Computed values

LDA predicts that a bilayer of α-In2Se3-type Al2Te3 (fourfold side down) in AbBcA AcCbA stacking (site order: bottom to top, uppercase = anion) (remark: not checked against measurements; rough, as the gap is nearly or fully closed) has an energy relative to the AbBcA BaAcB stacking of 82.94 meV per unit cell, a vertical distance between the nearest atomic planes of adjacent layers of 4.147 angstrom and an electrostatic potential offset between vacuum plateaus (top minus bottom) of -2054.4 mV.